Task: estimate the MACE-MPA-0 (machine-learned potential) result for tetragonal La2RhSe (space group No. 123).
Answer: mean atomic volume 27 A^3/atom

Task: estimate the MS2 result for YRh2Ga3 (space group P6/mmm) (remark: doubtful: it includes the strain energy of another functional's geometry).
Answer: enthalpy of formation -0.8 eV atom⁻¹

Task: estimate the r²SCAN result for rhombohedral CaMg2WO6 (space group No. 146).
Answer: static dielectric constant ε_0 14

Task: estimate the r²SCAN result for Co2InGe2 (space group P-3m1) (remark: without LO-TO splitting).
Answer: highest-frequency Γ mode without LO–TO splitting 321 cm-1

Q: What does vdW-DF3-opt1 give for A15 V3Ga?
A: The enthalpy of formation is -0.2 eV atom⁻¹.

Q: What does PBEsol give for orthorhombic Li2CdGeS2Te2 (space group No. 42)?
A: The B_0 is 33 GPa.

In experiments on HfS2 (P-3m1), the band gap is 1.96 eV (n-type).
Task: estimate the LDA result for CdI2-type HfS2 (at 8 GPa).
Answer: computed electronic band gap 0.0 eV

Q: What does PBEsol give for orthorhombic ZnGa3Y4 (space group No. 44)?
A: The mean atomic volume is 23 A^3/atom.

Q: What does r²SCAN give for orthorhombic MgMnPt2 (space group No. 47) (at 1.5 GPa)?
A: The unit-cell parameter a is 3.505 Å, the cell parameter along the b axis is 4.140 Å, the lattice constant c is 4.141 Å, the volumetric mass density is 12.97 g cm⁻³, the average nearest-neighbor distance is 2.712 Å and the shortest bond length from Pt to its first coordination sphere is 2.712 Å.

Q: What does PBEsol give for hexagonal SnN (space group No. 189) (remark: without LO-TO splitting)?
A: The highest-frequency Γ mode without LO–TO splitting is 407 cm-1.

Task: estimate the rVV10 result for triclinic In2SnSi3O11 (space group No. 1).
Answer: harmonic mean of the directional hole effective masses 5.514 mₑ, G_VRH 29.25 GPa, VRH Young's modulus 74.99 GPa and Poisson's ratio from the Hill-averaged bulk and shear moduli 0.282

Task: estimate the GFN1-xTB (tight binding) result for rhombohedral In3Al2P3As2 (space group No. 160) (at 3 GPa).
Answer: mean atomic volume 23 A^3/atom

Task: estimate the PET-MAD-S 1.6 (machine-learned potential) result for orthorhombic K2CdTe2 (space group No. 72).
Answer: B_0 17 GPa

Q: What does PBEsol give for rhombohedral Al4BP5 (space group No. 160) (remark: without LO-TO splitting)?
A: The highest-frequency Γ mode without LO–TO splitting is 704 cm-1.

Q: What does PET-OMat-S (machine-learned potential) give for Ca2La4PdPt5 (space group I4/mmm)?
A: The G_VRH is 22.61 GPa, the VRH Young's modulus is 61.22 GPa, the frequency of the highest optical mode at Γ in the computed cell is 195.8 cm-1, the enthalpy of mixing ΔH_mix from the P4/mmm end members CaLa2Pd3 and CaLa2Pt3 is -2.002 meV atom⁻¹, the Poisson's ratio from the Hill-averaged bulk and shear moduli is 0.354 and the speed of sound (longitudinal, polycrystalline) is 3.166 km/s.

Q: What does PBEsol give for orthorhombic Na3Ba2CaP2Bi (space group No. 38) (remark: doubtful)?
A: The mean clamped-ion dielectric constant is 9.899 and the mean long-wavelength refractive index is 3.146.

Task: estimate the PET-OMAD-S (machine-learned potential) result for alpha-SnS (space group No. 62) (at 3 GPa) (remark: without LO-TO splitting).
Answer: highest-frequency Γ mode without LO–TO splitting 283 cm-1

Task: estimate the PBEsol result for Li2Sc2STe3 (space group C2) (remark: without LO-TO splitting).
Answer: highest-frequency Γ mode without LO–TO splitting 331 cm-1

Q: What does PBEsol give for sulvanite-type Cu3VTe4?
A: The mean atomic volume is 24 A^3/atom.

Task: estimate the LDA result for tetragonal ScNbGe (space group No. 129) (remark: doubtful: it includes the strain energy of another functional's geometry).
Answer: enthalpy of formation -0.7 eV atom⁻¹

Task: estimate the SOGGA result for monoclinic Mg2Sn2P3As (space group No. 5) (+0.75% biaxial strain in the (001) plane).
Answer: E_strained − E_unstrained 0.758 meV atom⁻¹ and direction-averaged in-plane stress σ_ip (positive for tension) 0.649 GPa

Task: estimate the PBEsol result for monoclinic MgHfF6 (space group No. 12) (on the lattice of MgTiF6) (remark: without LO-TO splitting).
Answer: highest-frequency Γ mode without LO–TO splitting 667 cm-1

Task: estimate the PBEsol result for orthorhombic BaLaAgS2Se (space group No. 63).
Answer: static dielectric constant ε_0 16

Q: What does r²SCAN give for tetragonal AgNiP (space group No. 129)?
A: The near-Fermi-level density of states (DOS, window half-width ≈ 0.2 eV) is 0.684 states/eV per atom, the Drude ħω_p (rms average over x, y and z) is 5.482 eV, the ħω_p,ab is 5.855 eV, the free-carrier plasma energy in the c direction is 4.647 eV, the directionally averaged resistivity–mean free path product is 8.411 10⁻¹⁶ Ω m² and the ρλ perpendicular to the c-axis is 7.471 10⁻¹⁶ Ω m².

Task: estimate the PBEsol result for rhombohedral Ga2NP (space group No. 160) (+3% biaxial strain in the (0001) plane, other dimensions held).
Answer: E_strained − E_unstrained 20.98 meV atom⁻¹ and direction-averaged in-plane stress σ_ip (positive for tension) 6.737 GPa

Q: What does r²SCAN give for monoclinic Sc6As2PS3 (space group No. 12)?
A: The mean atomic volume is 19 A^3/atom.

Q: What does LDA (VWN) give for cubic CmNi2 (space group No. 227)?
A: The computed electronic band gap is 0.0 eV.

Q: What does r²SCAN give for rhombohedral GaMg2Ge (space group No. 160)?
A: The near-Fermi-level density of states (DOS, window half-width ≈ 0.2 eV) is 0.360 states/eV per atom, the mean Fermi velocity ⟨v_F⟩ is 8.374 10⁵ m/s, the Drude ħω_p (rms average over x, y and z) is 6.071 eV, the ħω_p,ab is 4.573 eV, the free-carrier plasma energy in the c direction is 8.291 eV and the directionally averaged resistivity–mean free path product is 12.97 10⁻¹⁶ Ω m².

Q: What does LDA give for rhombohedral Pb3Sn2S3Se2 (space group No. 160)?
A: The mean atomic volume is 25 A^3/atom.

Task: estimate the r²SCAN result for trigonal Th2N2Se (space group No. 164).
Answer: mean atomic volume 20 A^3/atom

Task: estimate the optB88-vdW result for monoclinic Li4TeSeS4 (space group No. 12).
Answer: harmonic mean of the directional hole effective masses 0.688 mₑ

Task: estimate the HISS+SOC result for orthorhombic AlInGa2As3Sb (space group No. 38) (+4.5% biaxial strain in the (001) plane, other dimensions held).
Answer: computed smallest direct gap 0.266 eV, E_strained − E_unstrained 46.59 meV atom⁻¹ and direction-averaged in-plane stress σ_ip (positive for tension) 6.028 GPa